Computed values

Crystal, Symmetry, System, Functional, Remark, Result, experimental value
CSY₂, R3m, (112̄0)-plane biaxial strain: -1.5%, GLLB-SC, -, calculated smallest direct gap 1.274 eV, -
InAl2P2As, I-4m2, -1.5% biaxial strain in the (110) plane, GW (G0W0@r²SCAN), -, calculated smallest direct gap 2.450 eV, -
CsF₆FrPb₂, Fm3̄m, -, DFT (PBEsol), -, calculated smallest direct gap 2.642 eV, -
AlCu₂S₃ScSe, P1, -, PBEsol0+SOC, -, calculated smallest direct gap 3.419 eV, -
kesterite-type Cu₂Se₄SnZn, -, at 3 gigapascals, HSE06 hybrid DFT, -, calculated smallest direct gap 0.896 eV, "Cu2Se4SnZn (kesterite, I-4) at ambient pressure: band gap 1.0 eV (approximate value)"
F₆PbPd, R3̄, -, HSE12s+SOC, doubtful: it relaxed to a cell whose proportions differ from the given one's by over 8%, calculated smallest direct gap 3.529 eV; hole mass (harmonic mean over directions) 0.443 m_e; shear modulus (Hill average) 9.11 GPa; Young's modulus (Hill average) 16.76 GPa; elastic constant C11 16.72 GPa; elastic constant C12 -9.34 GPa, -
B₂GeMgN₄, I4̄2m, +2.4% axial strain in the [100] direction, GLLB-SC, -, calculated smallest direct gap 5.376 eV, -
CuGeS₄Tl, I4̄, -, DD-RSH-CAM, -, calculated smallest direct gap 1.796 eV, -
AuS, C2/m, -, B3PW91, -, calculated smallest direct gap 2.686 eV, -
As₄BGaIn₂, Pmm2, -, HSE06 hybrid DFT, -, calculated smallest direct gap 0.588 eV, -
CaF₆Te, C2/m, -, DFT (PBEsol), -, calculated smallest direct gap 4.449 eV, -
beta-AlCuO₂, -, -, mBJ, -, calculated smallest direct gap 0.574 eV, -